Calculated properties

## R-3m Ti8C5(0001) on Fd-3m YPt2(111)
r2SCAN+rVV10 results
work of separation W_sep: 4.75 J/m^2
d_min (film–substrate): 2.65 Å
work function difference (film minus the substrate): -0.23 eV

## OsO2/β-Ga2O3 (001) interface
r2SCAN with HSE06 band edges results
remark: this method failed its lab check
Schottky barrier to the conduction band: 1.49 eV
Schottky barrier to the valence band: 2.70 eV

## rhombohedral PdCoO2 (01-12)/orthorhombic SiSe2 (010)
r2SCAN+rVV10 with HSE06 band edges results
remark: this method failed a lab check: a barrier's change between two metals on one substrate
Schottky barrier to the conduction band: 0.65 eV
Schottky barrier to the valence band: 2.00 eV

## substitutional Y on the Ni site at the NiSi(100)/Si(111) interface, 0.65×10¹⁴ cm⁻²
r²SCAN results
remark: another sort of site lies lower; the contact is strongly strained; an idealized interface; this method failed its lab check
dopant energy at the interface relative to that in bulk NiSi: -2.22 eV

## perovskite PrScO3 (101) covered by monoclinic Al2O3 (100)
r2SCAN+rVV10 with HSE06 band edges results
remark: 4f levels left out
valence band offset ΔEv (positive if lower in the substrate): -0.55 eV
conduction band offset ΔEc (positive if lower in the substrate): 0.02 eV

## tetragonal CoPt (001) on a rhombohedral YOF (0001) substrate
r2SCAN+rVV10 results
remark: this method failed a lab check: work of separation
work of separation W_sep: 0.65 J/m^2

## cubic AlAs (110) on a tetragonal InGaAs2 (112) [zincblende (110)] substrate
r2SCAN+rVV10 results
ideal work of separation: 1.71 J/m^2
closest approach of atoms across the junction: 2.45 Å
potential step due to the interface dipole: 0.04 eV

## interstitial H at the CoSi2(001)/Si0.5Ge0.5(001) interface, 0.81×10¹⁴ cm⁻²
r²SCAN results
remark: a nearly equal site gives another shift; the contact is strongly strained; an idealized interface; this method failed its lab check
dopant energy at the interface relative to that in bulk Si0.5Ge0.5: -1.11 eV
dopant energy at the interface relative to that in bulk CoSi2: 0.07 eV

## hexagonal TaB2 (0001) on a rock-salt PaN (111) substrate
r2SCAN+rVV10 results
work of separation W_sep: 4.75 J/m^2
d_min (film–substrate): 2.47 Å
work function difference (film minus the substrate): 3.14 eV

## AuCu3 on BP(110)
r²SCAN results
interfacial energy per unit area (γ_int): 1.84 J/m^2

## tetragonal MgSiAs2 (001) covered by tetragonal CdGeAs2 (100), lattice match 3
r2SCAN+rVV10 results
remark: not checked against measurements
valence band offset ΔEv (positive if lower in the substrate): 0.38 eV
conduction band offset ΔEc (positive if lower in the substrate): -0.94 eV

## monoclinic HfZrO4 (10-2) [ferroelectric hafnia (210)] covered by hexagonal GaN (11-20)
r2SCAN+rVV10 with HSE06 band edges results
valence band offset ΔEv (positive if lower in the substrate): 1.75 eV
conduction band offset ΔEc (positive if lower in the substrate): -0.77 eV